Calculated properties

r²SCAN run on a-Ga-Zn-O (cation ratio Ga:Zn = 1:5), Zn atom (bonded to 4 O; 2.86 Å from the defect) at interstitial H (charge +1; as a hydroxyl; nearest metals Zn at 2.3 Å, Zn at 2.3 Å, Zn at 2.4 Å, Zn at 2.6 Å and Zn at 2.9 Å) (remark: not checked against measurements; a learned potential made the glass; without the cell's charged background, about 0.2 eV higher per unit of positive charge; with the core hole its sign may differ) finished: Zn 1s binding energy shift without final-state effects, relative to the Zn average in the defect-free film = -0.22 eV, initial-state contribution to the Zn 1s binding energy shift, referenced to the same atom with no defect present = 0.21 eV
r²SCAN run on amorphous InGaZnO_x (In/Ga/Zn molar ratio 2/1/3), Zn atom (bonded to 4 O; to 5 O without the defect; 2.74 Å from the defect) at interstitial H (charge -1; as a hydroxyl; nearest metals Ga at 2.3 Å, In at 2.7 Å, Zn at 2.7 Å, In at 2.9 Å and In at 3.0 Å) (remark: not checked against measurements; a learned potential made the glass; the structure isn't a minimum in HSE06; it may ionize in a larger cell; metals trap two of the electrons, and in HSE06 such forms are almost never as stable as charge +1; without the cell's charged background, about 0.2 eV higher per unit of positive charge; with the core hole its sign may differ) finished: Zn 1s binding energy shift without final-state effects, relative to the Zn average in the defect-free film = 0.08 eV, initial-state contribution to the Zn 1s binding energy shift, referenced to the same atom with no defect present = -0.33 eV
r²SCAN run on a-Ga-Zn-O (cation ratio Ga:Zn = 1:1), Zn atom (bonded to 4 O; 3.53 Å from the defect) at an O vacancy holding one H (charge -1; as H on metal; the missing O was bonded to 2 Ga and 1 Zn; nearest metals Zn at 1.7 Å, Ga at 1.9 Å, Zn at 2.5 Å, Zn at 3.0 Å and Ga at 3.1 Å) (remark: not checked against measurements; a learned potential made the glass; metals trap two of the electrons; includes a lasting rearrangement of the glass; without the cell's charged background, about 0.2 eV higher per unit of positive charge; with the core hole its sign may differ) finished: Zn 1s binding energy shift without final-state effects, relative to the Zn average in the defect-free film = 0.17 eV, initial-state contribution to the Zn 1s binding energy shift, referenced to the same atom with no defect present = 0.20 eV
r²SCAN run on amorphous InGaZnO_x (In/Ga/Zn molar ratio 1/1/2), Zn atom (bonded to 4 O; 3.02 Å from the defect) at two interstitial H from a split H2 (charge 0; as one H on metal and a hydroxyl; the metals nearest to either H are Zn at 1.6 Å, Zn at 2.5 Å, In at 2.6 Å, In at 2.6 Å and In at 2.8 Å) (remark: not checked against measurements; a learned potential made the glass; with the core hole its sign may differ) finished: Zn 1s binding energy shift without final-state effects, relative to the Zn average in the defect-free film = -0.09 eV, initial-state contribution to the Zn 1s binding energy shift, referenced to the same atom with no defect present = -0.17 eV
r²SCAN run on amorphous InGaZnO_x (In/Ga/Zn molar ratio 1/3/6), Zn atom (bonded to 4 O; 3.50 Å from the defect) at an O vacancy (charge 0; the missing O was bonded to 1 In, 1 Ga and 2 Zn; nearest metals Zn at 1.6 Å, Zn at 1.7 Å, In at 2.2 Å, Ga at 2.4 Å and Zn at 2.8 Å) (remark: not checked against measurements; a learned potential made the glass; with the core hole its sign may differ) finished: Zn 1s binding energy shift without final-state effects, relative to the Zn average in the defect-free film = -0.28 eV, initial-state contribution to the Zn 1s binding energy shift, referenced to the same atom with no defect present = -0.01 eV
r²SCAN run on amorphous InGaZnO_x (In/Ga/Zn molar ratio 1/1/4), Zn atom (bonded to 4 O; to 5 O without the defect; 2.57 Å from the defect) at an O vacancy holding two H (charge 0; as two H on metals; the missing O was bonded to 1 In, 1 Ga and 2 Zn; nearest metals Ga at 1.8 Å, Zn at 2.1 Å, In at 2.4 Å, Zn at 2.6 Å and Ga at 3.3 Å) (remark: not checked against measurements; a learned potential made the glass; with the core hole its sign may differ) finished: Zn 1s binding energy shift without final-state effects, relative to the Zn average in the defect-free film = 0.29 eV, initial-state contribution to the Zn 1s binding energy shift, referenced to the same atom with no defect present = 0.13 eV